Within DFT (PBEsol), O at the Σ11 (113)[1-10] STGB in bcc Mo (solute concentration at the boundary of 1 atom/0.99 nm²) (remark: only its sign in r2SCAN was checked against measurements) is found to have a Rice-Wang change in the work of separation per solute atom (negative if embrittling) (solute left where the cleavage finds it) of -1.46 eV.

Within DFT (PBEsol), P at the Σ13 (31-40)[0001] symmetric tilt grain boundary in hcp Ru (solute concentration at the boundary of 1 atom/0.83 nm²) (remark: only its sign in r2SCAN was checked against measurements) is found to have a Rice-Wang change in the work of separation per solute atom (negative if embrittling) (solute at its most stable site on either fracture surface) of -0.88 eV.

Within RPBE, Ag at the Σ5 (310)[001] symmetric tilt grain boundary in fcc Rh (one solute atom per 0.91 nm²) (remark: only its sign in r2SCAN was checked against measurements) is found to have a Rice-Wang change in the work of separation per solute atom (negative if embrittling) (solute left where the cleavage finds it) of -0.47 eV.

Within DFT (r2SCAN), Sb substituting for Si at the coincidence interface of C54 TiSi2(001) with Ru(0001) (one impurity atom per 0.79 nm², supercell of 1:3 surface unit cells, 29.9° in-plane rotation, 2% and 1.4% strain applied to ruthenium, indexed with a < b < c) (remark: this method missed its lab check; an idealized interface, with no sites tried inside the Ru; the conductor would break within itself first) is found to have a Rice-Wang change in the work of separation per solute atom (negative if embrittling) (solute on the TiSi2 fracture surface) of -1.54 eV and a change in the work of separation per area (solute on the TiSi2 fracture surface) of -0.31 J/m².

Sb_Si at the (101) twin boundary of MnP-type NiSi (solute concentration at the boundary of 1 atom/1.01 nm²) was studied in DFT (r2SCAN) (remark: not checked against measurements; the fracture surfaces are metastable), where its Rice-Wang change in the work of separation per solute atom (negative if embrittling) (solute at its most stable site on either fracture surface) equals -1.48 eV, its change in the work of separation per area (solute at its most stable site on either fracture surface) equals -0.23 J/m² and its free-surface segregation energy from a substitutional site in bulk NiSi (negative if bound) (solute at its most stable site on either fracture surface) equals -2.24 eV.

Within DFT (PBEsol), Ta segregant at the N-terminated Cu(111)/WC-type TaN(0001) coincidence interface (area per solute 0.66 nm², supercell with 4:3 surface cells, rotation angle 30°, in-plane strains in TaN of -0.6% and -0.6%) (remark: the same calculation in r2SCAN missed its lab check; an idealized interface, with no sites tried inside the TaN; the two sides sheared, so it depends on the coverage; the fracture surfaces are metastable) is found to have a Rice-Wang change in the work of separation per solute atom (negative if embrittling) (solute on the Cu fracture surface) of 2.92 eV.

Mn at the Σ13 (510) symmetric tilt grain boundary about [001] in fcc Cu (solute concentration at the boundary of 1 atom/0.98 nm²) was studied in DFT (r2SCAN) (remark: only its sign was checked against measurements), where its Rice-Wang change in the work of separation per solute atom (negative if embrittling) (solute at its most stable site on either fracture surface) equals 0.40 eV and its change in the work of separation per area (solute at its most stable site on either fracture surface) equals 0.07 J/m².

Within DFT (r2SCAN), Al at the coincidence interface of Cu(111) with N-terminated TiN(111) (one solute atom per 0.66 nm², matched at 4:3 surface cells, rotated by 30°, TiN strained by -2.4% and -2.4%) (remark: this method missed its lab check; an idealized interface, with no sites tried inside the TiN; may not be fully relaxed) is found to have a Rice-Wang change in the work of separation per solute atom (negative if embrittling) (solute on the Cu fracture surface) of 0.33 eV and a change in the work of separation per area (solute on the Cu fracture surface) of 0.08 J/m².